Computed values

At the transition-state theory on HSE06-D3(BJ)//r2SCAN+rVV10 level, the reaction O-H* + Ru(EtCp)2 → O-Ru(EtCp)* + EtCpH (Ru(EtCp)2 = bis(ethylcyclopentadienyl)ruthenium) at a full inhibitor layer of butyl(dimethylamino)dimethylsilane (bound by SiMe2(nBu)(NMe2) + H* → SiC6H15* + C2H7N; 0.7 per nm²) on model SiOCH: methylated a-SiO2, 2.8 Si-CH3 nm⁻², 1.4 OH nm⁻² (1.45 nm² supercell, gas pressure 10 Pa) (remark: not checked against measurements; one patch of a glass that a learned potential made; the slab may have a lower form; with estimated vibrations) shows a log10(r_net / s⁻¹) per site at 150 °C, competing reactions neglected of -28.7, a log10(r_net / s⁻¹) per site at 250 °C, competing reactions neglected of -22.5 and a log10(r_net / s⁻¹) per site at 350 °C, competing reactions neglected of -18.4.